Computed values

r²SCAN run on VNiS₂ [P2/c] finished: atomic volume = 14.8 A^3/atom
r²SCAN run on PbEu₃O [Pm3̄m] finished: shear modulus G = 38.6 GPa, Young modulus = 93 GPa
GGA-PBE run on NpPd3Si2 [Imma] finished: heat of formation = -0.52 eV/atom
HSE06 run on BaLiTeF [P4/nmm] finished: heat of formation = -2.50 eV/atom